According to DFT (r2SCAN), SrRh2SiGe in Cmme has a lattice parameter a of 6.019 angstrom, a b lattice parameter of 6.031 angstrom and a lattice constant c of 9.944 angstrom.